A Ga atom (neighbours O at 1.83, 1.88 and 1.91 Å; H at 1.52 Å; nearest metal Ga at 3.09 Å; 1.52 Å from the defect) at interstitial H (charge -1; as H on metal; nearest metals Ga at 1.5 Å, Ga at 2.8 Å, Ga at 3.0 Å, Ga at 3.3 Å and In at 3.4 Å) in amorphous In-Ga oxide (In:Ga = 1:2) was studied in r²SCAN (remark: not checked against measurements; a learned potential made the glass; usually not the lowest form at this charge; without the cell's charged background, about 0.2 eV higher per unit of positive charge; with the core hole its sign may differ), where its Ga 1s XPS binding energy shift (initial-state approximation) referenced to the mean of all Ga sites in the defect-free film equals -0.31 eV and its initial-state ΔBE(Ga 1s) vs. the same atom without the defect equals -0.47 eV.
A Ga atom (with a share of the trapped electrons; neighbours O at 1.91, 1.92 and 2.09 Å; nearest metal In at 2.82 Å; 2.26 Å from the defect) at an O vacancy holding one H (charge -1; as H on metal; the missing O was bonded to 1 In, 1 Ga and 1 Zn; nearest metals In at 1.8 Å, Zn at 2.1 Å, Ga at 2.3 Å, In at 3.2 Å and In at 3.3 Å) in amorphous In-Ga-Zn-O (In:Ga:Zn = 2:3:1) was studied in r²SCAN (remark: not checked against measurements; a learned potential made the glass; it may ionize in a larger cell; metals trap two of the electrons, and in HSE06 such forms are almost never as stable as charge +1; includes a lasting rearrangement of the glass; without the cell's charged background, about 0.2 eV higher per unit of positive charge; with the core hole its sign may differ), where its Ga 1s XPS binding energy shift (initial-state approximation) referenced to the mean of all Ga sites in the defect-free film equals 0.15 eV and its initial-state ΔBE(Ga 1s) vs. the same atom without the defect equals -0.20 eV.
Within r²SCAN, a Ga atom (bonded to 4 O; 3.97 Å from the defect) at an O vacancy (charge +2; the missing O was bonded to 2 Ga and 1 Zn; nearest metals Zn at 2.1 Å, Ga at 2.4 Å, Ga at 2.6 Å, Ga at 2.9 Å and Ga at 3.2 Å) in amorphous Ga-Zn-O with Ga:Zn = 5:1 (remark: not checked against measurements; a learned potential made the glass; without the cell's charged background, about 0.2 eV higher per unit of positive charge; with the core hole its sign may differ) is found to have a Ga 1s XPS binding energy shift (initial-state approximation) referenced to the mean of all Ga sites in the defect-free film of 0.42 eV and an initial-state ΔBE(Ga 1s) vs. the same atom without the defect of 0.04 eV.
A Ga atom (neighbours O at 1.82, 1.84, 1.85 and 1.91 Å; nearest metal Ga at 3.02 Å) in amorphous In-Ga-Zn-O (In:Ga:Zn = 1:3:6) (defect-free, quenched sample 8) was studied in r²SCAN (remark: not checked against measurements; a learned potential made the glass), where its Ga 1s XPS binding energy shift (initial-state approximation) referenced to the mean of all Ga sites in the defect-free film equals 0.01 eV.
A Ga atom (bonded to 5 O; 3.66 Å from the defect) at interstitial H (charge +1; as a hydroxyl; nearest metals Ga at 2.4 Å, Ga at 2.4 Å, Ga at 2.8 Å, Zn at 3.0 Å and Ga at 3.1 Å) in amorphous In-Ga-Zn-O (In:Ga:Zn = 1:4:1) was studied in r²SCAN (remark: not checked against measurements; a learned potential made the glass; without the cell's charged background, about 0.2 eV higher per unit of positive charge; with the core hole its sign may differ), where its Ga 1s XPS binding energy shift (initial-state approximation) referenced to the mean of all Ga sites in the defect-free film equals -0.46 eV and its initial-state ΔBE(Ga 1s) vs. the same atom without the defect equals 0.06 eV.
A Ga atom (bonded to 5 O; 3.50 Å from the defect) at interstitial H (charge -1; as H on metal; nearest metals Ga at 1.6 Å, In at 2.0 Å, In at 3.3 Å, Ga at 3.4 Å and Ga at 3.5 Å) in amorphous In-Ga-O with In:Ga = 1:5 was studied in r²SCAN (remark: not checked against measurements; a learned potential made the glass; usually not the lowest form at this charge; without the cell's charged background, about 0.2 eV higher per unit of positive charge; with the core hole its sign may differ), where its Ga 1s XPS binding energy shift (initial-state approximation) referenced to the mean of all Ga sites in the defect-free film equals -0.36 eV and its initial-state ΔBE(Ga 1s) vs. the same atom without the defect equals 0.08 eV.
Within r²SCAN, a Ga atom (bonded to 4 O; 3.08 Å from the defect) at an O vacancy holding two H (charge 0; as two H on metals; the missing O was bonded to 2 Ga and 2 Zn; nearest metals Zn at 1.7 Å, Ga at 2.0 Å, Ga at 2.2 Å, Zn at 2.4 Å and Zn at 3.5 Å) in amorphous Ga-Zn-O with Ga:Zn = 2:1 (remark: not checked against measurements; a learned potential made the glass; with the core hole its sign may differ) is found to have a Ga 1s XPS binding energy shift (initial-state approximation) referenced to the mean of all Ga sites in the defect-free film of 0.24 eV and an initial-state ΔBE(Ga 1s) vs. the same atom without the defect of -0.07 eV.
Within r²SCAN, a Ga atom (bonded to 5 O; 4.00 Å from the defect) at an O vacancy holding one H (charge -1; as H on metal; the missing O was bonded to 3 Ga; nearest metals Ga at 1.6 Å, Ga at 1.9 Å, Ga at 2.1 Å, Ga at 3.2 Å and Ga at 3.4 Å) in amorphous form of Ga₂O₃ (remark: not checked against measurements; a learned potential made the glass; metals trap two of the electrons; without the cell's charged background, about 0.2 eV higher per unit of positive charge; with the core hole its sign may differ) is found to have a Ga 1s XPS binding energy shift (initial-state approximation) referenced to the mean of all Ga sites in the defect-free film of 0.00 eV and an initial-state ΔBE(Ga 1s) vs. the same atom without the defect of 0.19 eV.
A Ga atom (bonded to 4 O; to 5 O without the defect; 4.00 Å from the defect) at an O vacancy (charge 0; the missing O was bonded to 2 In and 1 Ga; nearest metals In at 1.7 Å, In at 1.9 Å, Ga at 2.0 Å, In at 3.6 Å and In at 3.8 Å) in amorphous In-Ga-O with In:Ga = 2:1 was studied in r²SCAN (remark: not checked against measurements; a learned potential made the glass; with the core hole its sign may differ), where its Ga 1s XPS binding energy shift (initial-state approximation) referenced to the mean of all Ga sites in the defect-free film equals 0.03 eV and its initial-state ΔBE(Ga 1s) vs. the same atom without the defect equals 0.16 eV.
A Ga atom (bonded to 4 O; 3.66 Å from the defect) at an O vacancy holding two H (charge +2; as one H on metal and a hydroxyl; the missing O was bonded to 2 Ga and 1 Zn; nearest metals Ga at 1.7 Å, Ga at 1.9 Å, Zn at 2.3 Å, Zn at 2.7 Å and Ga at 3.4 Å) in amorphous Ga-Zn-O with Ga:Zn = 1:1 was studied in r²SCAN (remark: not checked against measurements; a learned potential made the glass; without the cell's charged background, about 0.2 eV higher per unit of positive charge; with the core hole its sign may differ), where its Ga 1s XPS binding energy shift (initial-state approximation) referenced to the mean of all Ga sites in the defect-free film equals -0.28 eV and its initial-state ΔBE(Ga 1s) vs. the same atom without the defect equals -0.09 eV.
Within r²SCAN, a Ga atom (bonded to 4 O; 3.22 Å from the defect) at interstitial H (charge +1; as a hydroxyl; nearest metals Ga at 2.4 Å, In at 2.5 Å, In at 2.8 Å, In at 2.9 Å and In at 3.0 Å) in amorphous In-Ga-Zn-O (In:Ga:Zn = 3:2:1) (remark: not checked against measurements; a learned potential made the glass; without the cell's charged background, about 0.2 eV higher per unit of positive charge; with the core hole its sign may differ) is found to have a Ga 1s XPS binding energy shift (initial-state approximation) referenced to the mean of all Ga sites in the defect-free film of 0.32 eV and an initial-state ΔBE(Ga 1s) vs. the same atom without the defect of -0.01 eV.
A Ga atom (neighbours O at 1.81, 1.83, 1.83 and 1.89 Å; nearest metal Ga at 3.04 Å) in amorphous In-Ga-Zn-O (In:Ga:Zn = 1:2:1) (defect-free, quenched sample 6) was studied in r²SCAN (remark: not checked against measurements; a learned potential made the glass), where its Ga 1s XPS binding energy shift (initial-state approximation) referenced to the mean of all Ga sites in the defect-free film equals 0.22 eV.
Within r²SCAN, a Ga atom (bonded to 4 O; 3.54 Å from the defect) at an O vacancy with one H 3.4 Å away (charge -1; as H on metal; the missing O was bonded to 3 In and 1 Zn; the metals nearest to the vacant site are Ga at 1.6 Å, In at 1.7 Å, In at 2.4 Å, Zn at 3.0 Å and In at 3.6 Å) in amorphous In-Ga-Zn-O (In:Ga:Zn = 2:1:1) (remark: not checked against measurements; a learned potential made the glass; metals trap two of the electrons, and in HSE06 such forms are almost never as stable as charge +1; without the cell's charged background, about 0.2 eV higher per unit of positive charge; with the core hole its sign may differ) is found to have a Ga 1s XPS binding energy shift (initial-state approximation) referenced to the mean of all Ga sites in the defect-free film of -0.40 eV and an initial-state ΔBE(Ga 1s) vs. the same atom without the defect of 0.00 eV.
A Ga atom (bonded to 4 O; 3.70 Å from the defect) at an O vacancy holding two H (charge +2; as one H on metal and a hydroxyl; the missing O was bonded to 3 Ga; nearest metals Ga at 1.9 Å, Ga at 2.0 Å, Ga at 2.4 Å, In at 3.3 Å and Ga at 3.3 Å) in amorphous In-Ga oxide (In:Ga = 1:1) was studied in r²SCAN (remark: not checked against measurements; a learned potential made the glass; without the cell's charged background, about 0.2 eV higher per unit of positive charge; with the core hole its sign may differ), where its Ga 1s XPS binding energy shift (initial-state approximation) referenced to the mean of all Ga sites in the defect-free film equals 0.39 eV and its initial-state ΔBE(Ga 1s) vs. the same atom without the defect equals 0.25 eV.
Within r²SCAN, a Ga atom (bonded to 4 O; 3.87 Å from the defect) at interstitial H (charge -1; as H on metal; nearest metals Zn at 1.6 Å, Zn at 1.8 Å, Zn at 3.0 Å, Zn at 3.6 Å and Ga at 3.7 Å) in amorphous In-Ga-Zn-O (In:Ga:Zn = 3:1:2) (remark: not checked against measurements; a learned potential made the glass; usually not the lowest form at this charge; includes a lasting rearrangement of the glass; without the cell's charged background, about 0.2 eV higher per unit of positive charge; with the core hole its sign may differ) is found to have a Ga 1s XPS binding energy shift (initial-state approximation) referenced to the mean of all Ga sites in the defect-free film of 0.12 eV and an initial-state ΔBE(Ga 1s) vs. the same atom without the defect of 0.10 eV.